Simulation summary

CuInHfS$_3$ (P2$_1$/m, no. 11) | r2SCAN | incompressibility 41 GPa
zinc oxide (R3m, no. 160) | r2SCAN | incompressibility 150 GPa [experimental value: ZnO (P63mc): bulk modulus = 141.4 GPa]
CuFeSe2 (P-42m) | r2SCAN | incompressibility 40 GPa
CaNiF4 (C2/c) | r2SCAN+U | incompressibility 86 GPa
Sr2Zn6Sn3 (P-62m) | r2SCAN | incompressibility 51 GPa
C6H17NO2P2 (P-1) | r2SCAN+rVV10 | incompressibility 14 GPa
V$_3$WRu$_2$ (Cmmm, no. 65) | r2SCAN | incompressibility 269 GPa
RuAsTe (P2$_1$/c, no. 14) | r2SCAN | incompressibility 131 GPa
Ag$_4$AuSn (Amm2, no. 38) | r2SCAN | incompressibility 95 GPa
Ba$_6$SrIn$_2$ (C2/m, no. 12) | r2SCAN | incompressibility 12 GPa
La$_2$RhSn$_8$ (P4/mmm, no. 123) | r2SCAN | incompressibility 68 GPa
MgTiZnGa (Pmmm, no. 47) | r2SCAN | incompressibility 90 GPa